Simulation summary

MACE-MPA-0 (machine-learned potential) gives RuIrCo3 (space group I4mm) a lowest q = 0 optical phonon frequency ν_opt (minus sign if imaginary) of 105.6 cm⁻¹.